First-principles data

[LDA] (P, Li) co-doped rutile TiO2 with 3 P and 1 Li on Ti sites in 16 formula units, most stable ordering identified (P1), optimized at zero stress, undistorted rutile axes labeled so that a ≤ b (remark: not checked against measurements; the rutile cell can't hold a distortion that may lower it; undoped rutile TiO2 comes out much too soft; includes local shifts around the defects): mean polar displacement of Ti along a = 0.007 Å, mean polar displacement of Ti along b = 0.046 Å, mean polar displacement of Ti along c = 0.046 Å